H/Si(111) (initially one H atop each surface Si) with 2.6 × 10¹⁴ cm⁻² of added HF, recoil ejection of SiF3 from the surface, SiF₃ recoiling as a unit along the outward normal, bound to the surface by 1 Si–Si bond, its Si initially 0.65 Å below the uppermost atom, 1.15 nm² supercell at 0 K by r²SCAN molecular dynamics (remark: this method missed its lab check on differences between elements' cohesive energies; the threshold for a recoil of one of its atoms alone could be quite different) => threshold recoil energy 5.32 eV, ratio of the threshold recoil energy to the frozen-atom removal energy 1.64
gas-phase dissociative electron attachment e⁻ + CuCp(NH3) → CuCp⁻ + NH3 by PBE0-D3(BJ)//ωB97X-D3(BJ) (remark: not checked against measurements; a structure keeps a stray imaginary mode) => thermochemical threshold energy at 0 K 0.59 eV
Σ9 (552)/(-1-12)[1-10] asymmetric tilt grain boundary in CsCl-type RuAl by PBEsol + Landauer transport (remark: the same calculation in r2SCAN missed its lab check on pure metals' clean boundaries; its magnetic state is unsure) => specific resistance of one spin channel alone (spin up) 2.53 fΩ m², specific resistance of one spin channel alone (spin down) 2.53 fΩ m²
gas-phase abstraction Cu(iPr-amd) + H → Cu(CH3CH(CH3)NC(CH2)NCH(CH3)CH3) + H2, iPr-amd: N,N'-diisopropylacetamidinate by r²SCAN-D4//ωB97X-D3(BJ) (remark: the same calculation in ωB97M-V missed its lab check on transition metals' reaction enthalpies) => reaction enthalpy at 298 K -51.4 kJ/mol
the gas-phase dissociation Ni(MeCp)(allyl)⁻ → Ni(MeCp)⁻ + allyl by ωB97M-V//ωB97X-D3(BJ) (remark: not checked against measurements; a ground state's spin is unsure) => dissociation energy at 0 K 2.73 eV
gaseous HfClBr, name: bromochlorohafnium by ωB97M-V//ωB97X-D3(BJ) => Hf 5d share of the extra electron's orbital in the relaxed anion 89 %, Hf 6s share of the extra electron's orbital in the relaxed anion 4 %, share of the extra electron's orbital in the relaxed anion that lies outside the free atoms' occupied shells 6 %, root-mean-square radius of the extra electron's orbital in the relaxed anion 1.5 Å
GaInZnO₄ (No. 160), P_Zn, ordered structure, +3 charge state, defect concentration 1×10²⁰ cm⁻³, electron-phonon scattering neglected by HSE06 (partly with r²SCAN force constants) + T-matrix and Boltzmann transport (remark: the same calculation in r2SCAN missed its lab check on dopants that give free carriers; the defect's scattering is probably a little low; the real, disordered material conducts heat much less well) => mean phonon-defect scattering rate from the force-constant change alone (0.5 THz) 0.17 ns⁻¹, mean phonon-defect scattering rate from the force-constant change alone (1 THz) 3.0 ns⁻¹, mean phonon-defect scattering rate from the force-constant change alone (1.5 THz) 19 ns⁻¹, mean phonon-defect scattering rate from the force-constant change alone (2 THz) 88 ns⁻¹, mean phonon-defect scattering rate from the force-constant change alone (3 THz) 110 ns⁻¹, mean phonon-defect scattering rate from the force-constant change alone (4 THz) 130 ns⁻¹
MgO (Fm-3m), Na on Mg's site next to a vacancy of Mg, in its lowest form at each charge by DD-r²SCAN (remark: the supercell may bias an open shell's anisotropy; not checked against measurements) => slope of the formation energy with tensile biaxial strain in the (001) plane (charge -1, Fermi level at the valence band top, minimum over orientations) -135 meV/%, slope of the formation energy with tensile biaxial strain in the (001) plane (charge -1, Fermi level at the valence band top, maximum over orientations) -108 meV/%, slope of the formation energy with tensile strain under uniaxial stress along [110] (charge -1, Fermi level at the valence band top, minimum over orientations) -63 meV/%, slope of the formation energy with tensile strain under uniaxial stress along [110] (charge -1, Fermi level at the valence band top, maximum over orientations) -40 meV/%
α-cristobalite SiO₂(101) with a single-silanol density of 4.9 nm⁻², reaction O-H* + TiI4 → O-TiI3* + HI (first ligand exchange), simulation cell of area 1.63 nm² by HSE06-D3(BJ)//r²SCAN+rVV10 (remark: not checked against measurements) => adsorption energy before reaction (negative if bound) -1.00 eV, reaction energy (from the separated reactants to the separated products) -0.56 eV, reaction energy (from the separated reactants to the separated products, at the best site found) -0.64 eV, reaction energy (from the separated reactants to the adsorbed products, before desorption) -1.07 eV, desorption energy of the gaseous product 0.52 eV
CCCC adsorbed on Si-terminated CoSi2(111) by rev-vdW-DF2 (remark: this method missed its lab check; the surface itself rearranges) => formation energy (against CH4(g) and H2(g)) 7.87 eV
gas-phase dissociation V(NEtMe)4 → V(NEtMe)3 + NEtMe by r²SCAN-D4//ωB97X-D3(BJ) (remark: not checked against measurements) => bond dissociation energy at 0 K 2.93 eV
P at the (10-11)[1-210] symmetric tilt grain boundary in hcp Ru, substituting for Ru 2.3 Å from the boundary plane, one solute atom per 0.66 nm² by r²SCAN (remark: this method missed its lab check) => segregation energy from a substitutional site in bulk Ru (negative if bound) -0.39 eV
reaction HfCl(NH₃)(g) → Hf(NH₃)(g) + Cl(g) by r²SCAN-D4//ωB97X-D3(BJ) (remark: not checked against measurements) => bond dissociation energy at 0 K 5.59 eV
bare NiSi(010), in the setting Pnma, whose b is the shortest axis, surface Si atom (bonded to 4 Ni and Si, and to As of the adsorbate; 0.1 Å above the adsorbate-free surface's top heavy atom) beside reacted AsH3 (split into AsH (on Ni and Si) and 2 × H (on Si)), coverage 0.89 per nm² by r²SCAN+rVV10 (remark: the thin slab distorts; the surface is metastable, as it has a lower form; other products may be lower) => shortest bond length Si-Ni 2.26 Å, longest bond length Si-Ni 2.42 Å, bond length Si-Si 2.53 Å, bond length Si-As (to the adsorbate) 2.40 Å
gas-phase dissociative electron attachment e⁻ + MoCpCl → MoCp⁻ + Cl by PBE0-D3(BJ)//ωB97X-D3(BJ) (remark: not checked against measurements) => thermochemical threshold energy at 0 K 4.31 eV
diamond-cubic Ge, Ga_Ge, q = -1, defect density 1×10²⁰ cm⁻³, without phonon-carrier scattering by r²SCAN + T-matrix and Boltzmann transport (remark: this method missed its lab check on dopants that give free carriers) => mean phonon-defect scattering rate from the force-constant change alone (0.5 THz) 0.0029 ns⁻¹, mean phonon-defect scattering rate from the force-constant change alone (1 THz) 0.050 ns⁻¹, mean phonon-defect scattering rate from the force-constant change alone (1.5 THz) 0.34 ns⁻¹, mean phonon-defect scattering rate from the force-constant change alone (2 THz) 4.9 ns⁻¹, mean phonon-defect scattering rate from the force-constant change alone (3 THz) 7.8 ns⁻¹, mean phonon-defect scattering rate from the force-constant change alone (4 THz) 2.0 ns⁻¹
Ti₅Si₃ (No. 193), random substitution of silicon by titanium, 17% of Si sites, equivalent to 6.2 per 100 total lattice sites by GGA-PBEsol => density of states at the Fermi level 0.83 states/(eV atom)
amorphous phase of In-Ga-Zn-O with 5:1:6 cation stoichiometry, H atom (neighbours Ga at 1.64 Å (which has 3 O), Zn at 1.86 Å (3 O); nearest O at 2.75 and 2.87 Å) at an O vacancy holding one H (charge +1; as H on metal; the missing O was bonded to 1 In, 1 Ga and 1 Zn; nearest metals Ga at 1.8 Å, Zn at 2.0 Å, In at 2.5 Å, Zn at 3.3 Å and In at 3.8 Å) by HSE06 on r²SCAN geometries (remark: such values missed their lab check, which had only other elements; a learned potential made the glass) => quadrupole coupling C_Q of ²H 0.064 MHz, field-gradient asymmetry η 0.40
bare a-HfO₂, ligand transfer O* + SF4 → O-SF3* + F*, which hands F to a top Hf atom (originally bonded to 5 O), cell area 1.19 nm² by r²SCAN+rVV10 (remark: not checked against measurements; a lower path may exist; no saddle was found; one patch of a glass that a learned potential made) => activation barrier (from the start of the path) 0.00 eV
one Rh atom on free-standing monolayer 1H-MoTe2 with one Te vacancy in the upper face, at the transition state for passing through by r²SCAN+rVV10 => height above the sheet's mid-plane -2.34 Å, Bader charge of Rh -0.40 e, Hirshfeld moment of Rh 0.17 μB, net spin moment 1 μB, shortest Rh-Te distance 2.45 Å, shortest Rh-Mo distance 2.49 Å
gaseous TaOBr, name: bromooxotantalum by r²SCAN-D4//ωB97X-D3(BJ) (remark: not checked against measurements) => anion vertical detachment energy 1.88 eV
polar orthorhombic (Pca21) ZrO2 with Y on 6.25% of the cation sites, Ge on 3.12% of the cation sites and compensating vacancies on 1.56% of the O sites, stress-free, one quasi-random Zr29Y2GeO63 cell by GGA-PBEsol => mean static permittivity (at fixed strain) 28.2, static permittivity along the long axis a (at fixed strain) 22.7, static permittivity along b (at fixed strain) 29.0, static permittivity along the polar axis c (at fixed strain) 32.8
β-Ga2O3 (C2/m) with Zr on 8.33% of the Ga sites (3.2×10²¹ cm⁻³), periodic array of neutral dopants, site beside 6 O, at the undoped r2SCAN lattice by r²SCAN (remark: not checked against measurements) => mean linear lattice strain if the cell were freed 1.481 %, lattice strain along a if the cell were freed 1.750 %, lattice strain along b if the cell were freed 1.739 %, lattice strain normal to a and b if the cell were freed 0.953 %, linear lattice strain per dopant density 4.67 Å³, calculated change in the band gap from the dopants' lattice strain alone -0.353 eV
O loss from HfOF₂⁺ to give HfF₂⁺ in the gas phase by ωB97M-V//ωB97X-D3(BJ) (remark: not checked against measurements) => dissociation energy at 0 K 4.32 eV
monoclinic (P21/c) ZrO2 with Al on 18.8% of the cation sites and compensating vacancies on 4.69% of the O sites, stress-free, one quasi-random Zr26Al6O61 cell by HSE (remark: not checked against measurements) => calculated band gap (counting any defect levels) 5.30 eV
bare TiN(100), reaction Ru(EtCp)(dmpd) → Ru(EtCp)* + dmpd* (Ru(EtCp)(dmpd) = (2,4-dimethylpentadienyl)(ethylcyclopentadienyl)ruthenium) at a full inhibitor layer of aniline (bound by aniline → C6H6N* + ½ H2; 4.5 per nm²), less one molecule per cell,, 1.78 nm² cell, gas at 10 Pa by transition-state theory on r²SCAN+rVV10 (remark: not checked against measurements; a structure isn't fully relaxed; from a constrained structure, not a true saddle; its electronic state is in doubt; the final products' energy is unknown; the inhibitors move aside, over an unknown barrier; with estimated vibrations) => log10 of the net rate per site in s⁻¹, ignoring competing reactions (150 °C) -44.3, log10 of the net rate per site in s⁻¹, ignoring competing reactions (250 °C) -36.1, log10 of the net rate per site in s⁻¹, ignoring competing reactions (350 °C) -30.6
rutile-based superlattice of TiO₂ and ZrO₂ layered parallel to the (110) plane, 1 and 3 cation planes in turn, stress-free, space group Pm, the ideal rutile cell's axes a ≤ b, single domain at 0 K and fixed strain by r²SCAN+rVV10 with PBEsol's Born charges and ε∞ (remark: this method missed its lab check; the cell is polar, so this may be a frozen ferroelectric's response; undoped rutile TiO2 comes out much too soft) => lowest principal static permittivity 32.1, middle principal static permittivity 35.3, highest principal static permittivity 39.4
clean Ge(001)-(2×1) surface with Si as the topmost atomic layer, reaction BH3(g) → BH2* + H* (dissociative adsorption) at the two atoms of one dimer (bare Si and bare Si), surface supercell of 2.56 nm² by rev-vdW-DF2//r²SCAN+rVV10 (remark: not checked against measurements) => reaction energy (from the separated reactants to the product) -1.87 eV
gas-phase dissociation GaMe2(acac)⁻ → GaMe2 + acac⁻, acac: acetylacetonato by ωB97M-V//ωB97X-D3(BJ) (remark: not checked against measurements) => dissociation energy at 0 K 2.29 eV
the reaction HI* + O* → OH* + I* on Al-terminated θ-CuAl2(001) by rev-vdW-DF2 (remark: this method missed its lab check) => activation barrier from the separately adsorbed reactants 0.12 eV
Mg-for-Si substitution in the Ru(0001)/a-SiO₂/Ru(0001) stack (excess O: 1.1 nm⁻²), 2.8 Å from the electrode surface plane at interface 1, coordinated by 4 O, 10.5×10¹³ cm⁻² by GGA-PBEsol (remark: one site in one model) => number of Bader electrons that the electrode gains from the defect -0.85, Bader charge of the Mg atom 1.74 e
wurtzite GaN (No. 186), Fᵢ-Fᵢ pair, Q = -1, S = 1/2, point group ~Cs by r²SCAN on HSE06 geometries => net spin on all the F atoms 0.07 electrons, net spin on all the Ga atoms -0.01 electrons, net spin on all the N atoms 0.94 electrons